formula & symmetry & case & method & remark & result \\
\hline
RuCa2O4 & P2_1/c, #14 & V_Ru× center, at the Ru-rich extreme & r2SCAN & - & formation energy without structural relaxation 5.81 eV; total moment difference (final − initial) 2 μB \\
ZnHgS2 & P-4m2, #115 & S_i center & r2SCAN with HSE06 band edges & - & zero-phonon line energy E_ZPL for capture of an electron by the defect with charge +1 0.84 eV; reorganization energy for electron capture by the q = +1 defect 0.45 eV; average phonon energy for electron capture in charge state +1 42 meV; classical barrier for nonradiative electron capture in the +1 charge state 0.08 eV \\
RuSe2 & Pa-3 & (110) surface, ending in Se over Ru2Se2, from the bulk band edges & HSE06 & - & ionisation energy 5.82 eV \\
LaSeCl (001) & Pnma, #62 & Se-terminated, with La beneath & r2SCAN+rVV10 & - & average surface stress (fxx + fyy)/2 (positive in tension) -0.3 N/m \\
Ag2HfF6 & P-62m & Ta on Hf's site & r2SCAN with HSE06 band edges & further charges may be stable & emission bandwidth at room temperature for hole capture by a center of charge 0 0.68 eV \\
CaSeO4 & Cmce, #64 & V_Ca× center, at the Ca-rich extreme & r2SCAN & - & formation energy without structural relaxation 12.91 eV; total moment difference (final − initial) 2 μB \\
monoclinic BiBa2SbO6 & - & V_O center, most favourable growth environment for this defect, position 4i, (x, y, z) = (0.27, 0, 0.21) & r2SCAN with HSE06 band edges & - & energy of defect formation with the Fermi level at the gap centre 1.26 eV \\
orthorhombic Ba2SiO4 & Pnma & O vacancy, site 4c at 0.49 0.25 0.58, in the growth that favours it most & r2SCAN with HSE06 band edges & further charges may be stable; From another starting structure this defect rearranged the whole cell, so a lower form exists, its energies are upper limits, and its levels may be wrong & defect formation energy of the +1 charge state for EF at the valence band edge -2.52 eV; defect formation energy of the 0 charge state for EF at the valence band edge 0.73 eV; defect formation energy of the -1 charge state for EF at the valence band edge 6.69 eV; defect formation energy of the -2 charge state for EF at the valence band edge 12.72 eV \\
Hf3TiO8 & P-1 & Nb on Hf's site, site 2i at 0.22 0.79 0.77 & r2SCAN with HSE06 band edges & - & emission bandwidth at room temperature for hole capture by a center of charge 0 0.48 eV \\
MgBa2B2S6 (20-1) & C2/m, #12 & S-terminated, with B beneath, from the bulk band edges & r2SCAN & - & ionisation energy 5.57 eV \\
brannerite-type V2CuO6 (111) & C2/m, #12 & O-terminated, with 2 O beneath & r2SCAN & - & computed surface bandgap Eg 1.22 eV \\
BeCN2 & I-4m2, #119 & Li_Be center & r2SCAN with HSE06 band edges & further charges may be stable & E(0/-1) - E_VBM 0.99 eV; E_CBM - E(0/-1) 4.01 eV \\